First-principles data

transition-state theory on r2SCAN+rVV10 predicts that tris(cyclopentadienyl)lanthanum adsorbed on a full inhibitor layer of aniline (bound by aniline → C6H6N* + ½ H2; 4.5 per nm²) on clean TiN(100) (in-plane cell area 1.78 nm², pressure of the gas 10 Pa) (remark: not checked against measurements; its electronic state is in doubt; with estimated vibrations) has a log10 of the equilibrium fractional coverage by the intact molecule, ignoring reactions (250 °C) of -6.6.